## AuAg3 in P63/mmc
HSE06 results
energy of formation: 0.0 eV per atom